At the r2SCAN meta-GGA level, monoclinic Tb2FeSi2 in C2/m, monoclinic shows an average QTAIM charge of Tb of 1.41 e, an average QTAIM charge of Fe of -0.31 e and an average QTAIM charge of Si of -1.26 e.
According to r2SCAN+rVV10, orthorhombic C6H5F3N2OS in Pnma, orthorhombic has an average QTAIM charge of C of 0.81 e, an average QTAIM charge of H of 0.19 e, an average QTAIM charge of O of -1.24 e, an average QTAIM charge of N of -1.30 e, an average QTAIM charge of S of 0.07 e and an average QTAIM charge of F of -0.67 e.
According to r2SCAN meta-GGA, Ca3ThPu2N6 in C2/m has an average QTAIM charge of Ca of 1.46 e, an average QTAIM charge of Th of 2.31 e, an average QTAIM charge of Pu of 2.00 e and an average QTAIM charge of N of -1.78 e.
According to r2SCAN+U, trigonal CaMn(PO4)2 in P-3, trigonal has an average QTAIM charge of Ca of 1.71 e, an average QTAIM charge of Mn of 2.14 e, an average QTAIM charge of P of 3.88 e and an average QTAIM charge of O of -1.45 e.
At the r2SCAN meta-GGA level, monoclinic Cs3RbCd2Pb2 in Pm, monoclinic shows an average QTAIM charge of Cs of 0.66 e, an average QTAIM charge of Rb of 0.70 e, an average QTAIM charge of Cd of -0.27 e and an average QTAIM charge of Pb of -1.07 e.
At the r2SCAN meta-GGA level, monoclinic Ag6InAl2 in C2/c, monoclinic shows an average QTAIM charge of Ag of -0.43 e, an average QTAIM charge of In of 0.38 e and an average QTAIM charge of Al of 1.10 e.
At the r2SCAN+U level, triclinic Ni2CrV3(PO4)6 in P1, triclinic shows an average QTAIM charge of Ni of 1.46 e, an average QTAIM charge of Cr of 2.02 e, an average QTAIM charge of V of 2.24 e, an average QTAIM charge of P of 3.91 e and an average QTAIM charge of O of -1.46 e.
According to r2SCAN meta-GGA, Heusler LuCu2In has an average QTAIM charge of Lu of 1.53 e, an average QTAIM charge of Cu of -0.66 e and an average QTAIM charge of In of -0.20 e.
According to r2SCAN+rVV10, tetragonal La7GeBi2N2 in I4/mmm, tetragonal has an average QTAIM charge of La of 1.29 e, an average QTAIM charge of Ge of -1.94 e, an average QTAIM charge of Bi of -1.74 e and an average QTAIM charge of N of -1.81 e.
According to r2SCAN+U, monoclinic Ac2NiMnO6 in C2/m, monoclinic has an average QTAIM charge of Ni of 1.35 e, an average QTAIM charge of Mn of 1.97 e, an average QTAIM charge of Ac of 2.29 e and an average QTAIM charge of O of -1.32 e.
According to r2SCAN meta-GGA, rhombohedral Mg2Pd3Ag2 in R-3m, rhombohedral has an average QTAIM charge of Mg of 1.58 e, an average QTAIM charge of Pd of -0.93 e and an average QTAIM charge of Ag of -0.19 e.
According to r2SCAN meta-GGA, Ba2NiAu in Amm2 has an average QTAIM charge of Ba of 1.10 e, an average QTAIM charge of Ni of -0.87 e and an average QTAIM charge of Au of -1.34 e.
According to r2SCAN meta-GGA, orthorhombic ScNi6Cu6 in Immm, orthorhombic has an average QTAIM charge of Sc of 1.71 e, an average QTAIM charge of Ni of -0.24 e and an average QTAIM charge of Cu of -0.04 e.
At the r2SCAN+U level, monoclinic PbCu2F6 in C2/m, monoclinic shows an average QTAIM charge of Pb of 1.67 e, an average QTAIM charge of Cu of 1.43 e and an average QTAIM charge of F of -0.76 e.
At the r2SCAN+rVV10 level, monoclinic Na2Cd3Br8 in C2/m, monoclinic shows an average QTAIM charge of Na of 0.87 e, an average QTAIM charge of Cd of 1.09 e and an average QTAIM charge of Br of -0.63 e.
According to r2SCAN meta-GGA, orthorhombic BaInSn4 in Immm, orthorhombic has an average QTAIM charge of Ba of 1.23 e, an average QTAIM charge of In of 0.11 e and an average QTAIM charge of Sn of -0.33 e.
At the r2SCAN+rVV10 level, rhombohedral CrHf3Te8 in R-3m, rhombohedral shows an average QTAIM charge of Cr of 1.01 e, an average QTAIM charge of Hf of 1.80 e and an average QTAIM charge of Te of -0.80 e.
According to r2SCAN meta-GGA, cubic MgHfNi2 in Fm-3m, cubic has an average QTAIM charge of Mg of 1.57 e, an average QTAIM charge of Hf of 1.41 e and an average QTAIM charge of Ni of -1.49 e.
According to r2SCAN meta-GGA, trigonal Ba3In2MoO9 in P-3m1, trigonal has an average QTAIM charge of Ba of 1.60 e, an average QTAIM charge of In of 1.97 e, an average QTAIM charge of Mo of 2.85 e and an average QTAIM charge of O of -1.29 e.
According to r2SCAN+U, Rb2MoOF5 in I4mm has an average QTAIM charge of Rb of 0.92 e, an average QTAIM charge of Mo of 2.78 e, an average QTAIM charge of O of -0.92 e and an average QTAIM charge of F of -0.74 e.
According to r2SCAN meta-GGA, monoclinic CoRh6Pt2 in C2/m, monoclinic has an average QTAIM charge of Co of 0.50 e, an average QTAIM charge of Rh of 0.00 e and an average QTAIM charge of Pt of -0.25 e.
At the r2SCAN meta-GGA level, orthorhombic Ag2AuZn3 in Fmmm, orthorhombic shows an average QTAIM charge of Ag of -0.06 e, an average QTAIM charge of Au of -0.64 e and an average QTAIM charge of Zn of 0.25 e.
At the r2SCAN meta-GGA level, orthorhombic BeSeO3·H2O in P212121, orthorhombic shows an average QTAIM charge of Be of 1.77 e, an average QTAIM charge of H of 0.66 e, an average QTAIM charge of Se of 2.14 e and an average QTAIM charge of O of -1.31 e.
At the r2SCAN meta-GGA level, orthorhombic Pd8AgSb2 in Immm, orthorhombic shows an average QTAIM charge of Pd of -0.18 e, an average QTAIM charge of Ag of 0.10 e and an average QTAIM charge of Sb of 0.68 e.
At the r2SCAN meta-GGA level, cubic Pd4AuSe8 in F-43m, cubic shows an average QTAIM charge of Pd of 0.32 e, an average QTAIM charge of Au of 0.05 e and an average QTAIM charge of Se of -0.17 e.
According to r2SCAN+rVV10, orthorhombic SrCaMgSbAs in Cmc21, orthorhombic has an average QTAIM charge of Sr of 1.37 e, an average QTAIM charge of Ca of 1.45 e, an average QTAIM charge of Mg of 1.53 e, an average QTAIM charge of Sb of -2.14 e and an average QTAIM charge of As of -2.22 e.
According to r2SCAN+U, rhombohedral CaCr2HfO6 in R3, rhombohedral has an average QTAIM charge of Ca of 1.60 e, an average QTAIM charge of Cr of 1.87 e, an average QTAIM charge of Hf of 2.67 e and an average QTAIM charge of O of -1.33 e.
At the r2SCAN meta-GGA level, orthorhombic Ca2Au3Ga4 in Cmce, orthorhombic shows an average QTAIM charge of Ca of 1.39 e, an average QTAIM charge of Au of -1.05 e and an average QTAIM charge of Ga of 0.10 e.
At the r2SCAN+rVV10 level, rhombohedral GeAs2Te4 in R-3m, rhombohedral shows an average QTAIM charge of Ge of 0.41 e, an average QTAIM charge of As of 0.19 e and an average QTAIM charge of Te of -0.20 e.
At the r2SCAN+rVV10 level, triclinic C26H29HgNO3 in P1, triclinic shows an average QTAIM charge of N of -1.08 e, an average QTAIM charge of H of 0.03 e, an average QTAIM charge of Hg of 0.58 e, an average QTAIM charge of C of 0.12 e and an average QTAIM charge of O of -1.14 e.
According to r2SCAN meta-GGA, tetragonal Na4GeS4 in P-421c, tetragonal has an average QTAIM charge of Na of 0.85 e, an average QTAIM charge of Ge of 1.43 e and an average QTAIM charge of S of -1.21 e.
At the r2SCAN+rVV10 level, triclinic C17H16ClNO2 in P-1, triclinic shows an average QTAIM charge of C of 0.18 e, an average QTAIM charge of H of 0.06 e, an average QTAIM charge of O of -1.17 e, an average QTAIM charge of N of -1.38 e and an average QTAIM charge of Cl of -0.26 e.